Computed values

At the r2SCAN+rVV10 level, an O dangling bond (backed by two Al) near the interface of amorphous Al2O3 on monolayer MoS2 (1.6 Å into the amorphous Al2O3 from interface 1, total charge 0, reaction: O-H + H′2 → O-H′ + HH′) (remark: one path at one site in one model; an end point may not be fully relaxed; not checked against measurements) shows a final-state energy minus the summed energies of the separate neutral passivated site and gas-phase H2 molecule of -0.13 eV.